DFT results

compound; symmetry; case; theory; result
TeSePtS6; Cm; -; r2SCAN+D3(BJ); hole effective mass (harmonic mean over directions) 0.747 m0
(110) InIrY2 surface; P4/mmm; thickness t = 4.9 Å; BEEF-vdW; electronic density of states near the Fermi level (within about 0.2 eV) 0.660 states/eV per atom
(010) RhNb surface; P21/m; thickness t = 11.4 Å; DFT-r2SCAN; surface energy per unit area 2.44 J/m2
Ni3Pt4Mo2; C2/m; -; DFT-PBEsol; volume 13.5 A^3/atom